First-principles data

HSE06 predicts that Pb substituting for Ti in D019 Ti3In [P63/mmc] (1 in 18) (remark: doubtful: the average over energy may be far from the value at the Fermi level itself, and can even change the other way) has a mean density of states in a window of roughly ±0.4 eV centred on EF of 0.699 states/eV per atom.

PBEsol predicts that rhombohedral AuBi2As [R3m] has a mean density of states in a window of roughly ±0.4 eV centred on EF of 0.424 states/eV per atom, an arithmetic mean of the Voigt and Reuss shear moduli of 18.83 GPa, a Hill Young's modulus EH of 51.94 GPa, an elastic stiffness c11 of 82.29 GPa, an elastic stiffness c12 of 53.95 GPa and an elastic stiffness c13 of 70.67 GPa.

HSE06 gives Cd on the Zr site (Cd_Zr) in cubic ZrC (1 of 16 replaced) a mean density of states in a window of roughly ±0.4 eV centred on EF of 0.188 states/eV per atom.

r2SCAN predicts that Cl on the O site (Cl_O) in tetragonal La2Y2Ge2O [I4/mmm] (1 of 5 replaced) (remark: doubtful: the average over energy may be far from the value at the Fermi level itself, and can even change the other way) has a mean density of states in a window of roughly ±0.4 eV centred on EF of 0.739 states/eV per atom.

PBEsol gives Sc2Pd2Sn [R-3m] a mean density of states in a window of roughly ±0.4 eV centred on EF of 0.349 states/eV per atom.

r2SCAN gives neutral Sc on the Mg site (Sc_Mg) (site 1 of 3) in tetragonal CaMg5Sc4 [P4/mmm] (40-site supercell) a mean density of states in a window of roughly ±0.4 eV centred on EF of 1.029 states/eV per atom.

HSE06 gives Ni substituting for Pd in ZrPdIn5 [P4/mmm] (25% Ni) a mean density of states in a window of roughly ±0.4 eV centred on EF of 0.390 states/eV per atom.

HSE06 predicts that Hf on the Sc site (Hf_Sc) (site 1 of 4) in tetragonal Sc9ZrIn2 [P4/mmm] (1 of 18 replaced) has a mean density of states in a window of roughly ±0.4 eV centred on EF of 0.960 states/eV per atom.

r2SCAN gives orthorhombic LaFeAl4 [Pmma] a mean density of states in a window of roughly ±0.4 eV centred on EF of 0.563 states/eV per atom.

LDA gives neutral Sn on the W site (Sn_W) in monoclinic W2Sn2S7Se [Cm] (36-site supercell) a mean density of states in a window of roughly ±0.4 eV centred on EF of 0.287 states/eV per atom.

HSE12 gives Li on the Ru site (Li_Ru) in tetragonal Ru2Al3 [I4/mmm] (x_Li = 25%) a mean density of states in a window of roughly ±0.4 eV centred on EF of 0.231 states/eV per atom.

PBEsol gives Pt on the Pd site (Pt_Pd) (next to 3 Ge and 9 Pd) in trigonal Pd25Ge9 [P-3] (1 of 25 replaced) a mean density of states in a window of roughly ±0.4 eV centred on EF of 0.443 states/eV per atom.

BEEF-vdW predicts that N on the C site (N_C) (site 4 of 4) in monoclinic Hf5Ta2C7 [C2/m] (1 of 21 replaced) has a mean density of states in a window of roughly ±0.4 eV centred on EF of 0.228 states/eV per atom.

HSE12s predicts that cubic Mo [Im-3m] has a mean density of states in a window of roughly ±0.4 eV centred on EF of 0.481 states/eV per atom.

HSE03 predicts that Sn on the Nb site (Sn_Nb) in cubic Laves phase NbCr2 (1 of 8 replaced) has a mean density of states in a window of roughly ±0.4 eV centred on EF of 0.623 states/eV per atom.

r2SCAN predicts that Au on the Rh site (Au_Rh) in A15 Nb3Rh (x_Au = 25%) has a mean density of states in a window of roughly ±0.4 eV centred on EF of 0.949 states/eV per atom.

LDA gives neutral Nb on the W site (Nb_W) (next to 2 Nb and 6 Ta) in orthorhombic Ta2NbW3 [Cmmm] (36-site supercell) a mean density of states in a window of roughly ±0.4 eV centred on EF of 0.752 states/eV per atom.

r2SCAN predicts that P substituting for As (next to 4 Ti) in Ba2Ti2Fe2As4O [Fmmm] (1 in 12) has a mean density of states in a window of roughly ±0.4 eV centred on EF of 0.614 states/eV per atom.

r2SCAN predicts that Fe on the Ni site (Fe_Ni) in orthorhombic NiBi [Cmcm] (1 of 12 replaced) has a mean density of states in a window of roughly ±0.4 eV centred on EF of 0.642 states/eV per atom, a spin polarisation near the Fermi level of -9.85 %, a total spin moment per cell of 3.124 μB and a maximum local spin moment of 2.910 μB.

BEEF-vdW predicts that orthorhombic La2AgSi3 [Fmmm] has a mean density of states in a window of roughly ±0.4 eV centred on EF of 0.440 states/eV per atom.

rev-vdW-DF2 predicts that Hf on the Nb site (Hf_Nb) (next to 4 Mo and 4 Rh) in orthorhombic Nb4Mo3Rh [Pmmm] (1 of 16 replaced) has a mean density of states in a window of roughly ±0.4 eV centred on EF of 0.672 states/eV per atom.

vdW-DF3-opt1 gives Mg3Au2Zn4 [C2/m] a mean density of states in a window of roughly ±0.4 eV centred on EF of 0.317 states/eV per atom.

r2SCAN gives hexagonal Ca2Au3Bi [P6/mmm] (remark: doubtful) a mean density of states in a window of roughly ±0.4 eV centred on EF of 0.345 states/eV per atom.

r2SCAN gives a neutral Ca vacancy in CaTi2Ir2 [I4/mmm] (25-atom cell) a mean density of states in a window of roughly ±0.4 eV centred on EF of 0.683 states/eV per atom.